{"compound": "the gas-phase dissociative ionization e⁻ + Sn(GeH3)Cl3 → Sn(GeH3)Cl2 + Cl⁺ + 2 e⁻", "method": "PBE0-D3(BJ)//ωB97X-D3(BJ)", "remark": "not checked against measurements", "thermochemical threshold energy at 0 K [eV]": 16.59}
{"compound": "MnP-type NiSi", "space_group": "Pnma, #62", "system": "vanadium substitutional on Ni", "method": "RPBE", "remark": "not checked against measurements", "lowest principal value of the elastic dipole (positive if it expands the crystal) [eV]": 2.3, "middle principal value of the elastic dipole (positive if it expands the crystal) [eV]": 4.7, "highest principal value of the elastic dipole (positive if it expands the crystal) [eV]": 7.6}
{"compound": "bare Mo(110) surface", "system": "ordered monolayer of the thiol C4H10S (R-SH → RS* + ½ H2, R = butyl), areal density 4.09 nm⁻², 2-molecule supercell", "method": "rev-vdW-DF2", "remark": "this kind of calculation missed its lab check; such tilts were far too large", "mean tilt of the tails from the surface normal [degrees]": 52}
{"compound": "oxygen at the (11-22)[1-100] symmetric tilt grain boundary in hcp ruthenium", "system": "Γ = 1/0.95 atoms/nm²", "method": "RPBE", "remark": "only its sign in r2SCAN was checked against measurements", "Rice-Wang change in the work of separation per solute atom (negative if embrittling) (solute at its most stable site on either fracture surface) [eV]": -3.76}
{"compound": "monoclinic (P21/c) HfO2 with Sr on 3.12% of the cation sites and compensating vacancies on 1.56% of the O sites", "system": "clamped to the polar phase's (001) plane at -2% biaxial strain, in its own lowest orientation, one quasi-random Hf31SrO63 cell", "method": "r2SCAN+rVV10", "density [g/cm³]": 10.281, "effective polar phonon frequency [cm-1]": 357}
{"compound": "3C-SiC", "system": "Er substitutional on Si (Er_Si), 1×10²⁰ cm⁻³ of defects in the -1 charge state, neglecting phonon-carrier scattering", "method": "r2SCAN + T-matrix and Boltzmann transport", "remark": "this method missed its lab check on dopants that give free carriers", "lattice thermal conductivity at 300 K (with only the defect's mass change) [W/(m K)]": 184}
{"compound": "bare Ag(111) surface", "system": "ordered monolayer of the thiol C6H6S (R-SH → RS* + ½ H2, R = phenyl), areal density 4.63 nm⁻², 2-molecule supercell", "method": "rev-vdW-DF2", "remark": "not checked against measurements; without the metal adatoms that real thiolates bind", "reaction energy per molecule (from the uncoated surface and the gas, negative if favourable) [eV]": -0.99, "reaction energy per area (from the uncoated surface and the gas, negative if favourable) [eV/nm²]": -4.6}
{"compound": "amorphous SiOCN with 11% H (modelled as Si40O40N18C10H14)", "system": "one CO2 molecule, at one cell's lowest site, centred 2.89 Å from the nearest atom of the undisturbed glass, closest contact O to H 2.57 Å, at rest", "method": "r2SCAN+rVV10", "remark": "the glass is a bond-switching model; for the intact gas, which may also react with the glass", "harmonic wavenumber of the guest with the glass held still (highest mode) [cm-1]": 2410, "harmonic wavenumber of the guest with the glass held still (2nd highest mode) [cm-1]": 1350, "harmonic wavenumber of the guest with the glass held still (3rd highest mode) [cm-1]": 640, "harmonic wavenumber of the guest with the glass held still (4th highest mode) [cm-1]": 620, "harmonic wavenumber of the guest with the glass held still (5th highest mode) [cm-1]": 110, "harmonic wavenumber of the guest with the glass held still (6th highest mode) [cm-1]": 80}
{"compound": "splitting of chemisorbed Ir(CH2CCH2) into a iridium adatom and adsorbed CH2CCH2 on Ir(111)", "method": "harmonic transition-state theory on rev-vdW-DF2", "remark": "this method missed its lab check on barriers", "log10 of the forward rate constant in s⁻¹ (200 °C)": 6.7, "log10 of the forward rate constant in s⁻¹ (300 °C)": 7.7, "log10 of the forward rate constant in s⁻¹ (400 °C)": 8.5, "log10 of the backward rate constant in s⁻¹ (300 °C, per site at unit coverages)": 9.1}
{"compound": "clean RuAl(110) slab", "system": "surface Al atom (bonded to 6 Ru and Al, and to F of the adsorbate; 0.2 Å above the adsorbate-free surface's top heavy atom; one of 2 alike) beside intact adsorbed MoF6, 1.00 nm⁻² coverage", "method": "RPBE ΔSCF on r2SCAN+rVV10 geometries", "remark": "its lab check passed, but had no case like this; partly dissociated, with a bond stretched by over 18%; its calibration, in a metal, may not carry over; at best metastable, as a reacted form is lower", "core-level Al 2p3/2 binding energy (from the Fermi level, calibrated to one measured line) [eV]": 72.41}
{"compound": "gas-phase reaction Rh(EtCp)(chd) + NH3 → Rh(NH2)(chd) + EtCpH", "system": "chd: 1,3-cyclohexadiene", "method": "CCSD(T)//PBE0-D3(BJ)", "remark": "not checked against measurements", "reaction enthalpy at 298 K [kJ/mol]": 211.7}
{"compound": "hydroxylated (010) face of β-phase Ga2O3 with singly coordinated OH at 5.8 nm⁻² and bridging OH at 5.8 nm⁻²", "system": "band of the bend of OH bonded to two Ga (mixed with the bend of OH bonded to Ga; the 4th highest in wavenumber of 6 such; 2 modes per cell), simulation cell of 1.4 nm²", "method": "rev-vdW-DF2", "remark": "not checked against measurements", "infrared intensity (per cell, field normal to the surface) [km/mol]": 18}